With DFT-HSE06, we obtain for SrAg₂SnS₄ in I222 a computed smallest direct gap of 2.01 eV, a computed band gap with SOC of 1.14 eV, a theoretical density of 4.69 g/cm³ and a ΔE vs. competing phases of 1 meV/atom.
With the study of a defect (r²SCAN, against HSE06's band edges), we obtain for interstitial F in zincblende cadmium(II) telluride in F4̄3m a mid-gap defect formation energy in the most favourable chemical-potential limit of 0.72 eV and an interstitial E_f at EF = Eg/2 (elemental chemical potential) of -2.46 eV.
With r²SCAN+D4, we obtain for Bi₃SbTe₆ in P2₁/m a G-modulus of 8 GPa and an E of 22 GPa.
With DFT-HSE06, we obtain for AgZn₂InPo₄ in I4̄ (no spin) a computed E_gap of 0.00 eV.